Calculated properties

InGaZnO₄ (amorphous, low density, 4.75 g/cm³), Ga atom (bonded to 4 O; 2.67 Å from the defect) at an O vacancy holding one H (charge +1; as H on metal; the missing O was bonded to 1 In and 2 Ga; nearest metals In at 2.0 Å, Ga at 2.7 Å, Ga at 2.9 Å, Zn at 3.2 Å and Zn at 3.3 Å)
functional: LAK on r²SCAN geometries
remark: such values missed their lab check; a learned potential made the glass; includes a lasting rearrangement of the glass
⁷¹Ga quadrupole coupling constant (C_Q): 27.3 MHz